First-principles data

Q: What does r2SCAN ΔSCF on r2SCAN+rVV10 geometries give for a Si atom (in SiH3; bonded to 3 H, and to Si of the surface; one of 2 alike) of reacted Si2H6 (split into 2 × SiH3 (on Si)) on pristine p(2×2)-reconstructed Si(100) with buckled dimers (coverage 0.85 per nm²) (remark: its lab check passed, but had no case like this; other products may be lower)?
A: The Si 2p3/2 binding energy (referenced to the vacuum level of the adsorbate-free surface, calibrated to one measured line) is 104.93 eV, the Si 2p3/2 core-level shift with respect to the substrate line is 0.69 eV, the Si 2p3/2 core-level shift excluding final-state screening, relative to the same line of the substrate is -0.44 eV and the Si 2p3/2 final-state shift vs. the substrate line is 1.13 eV.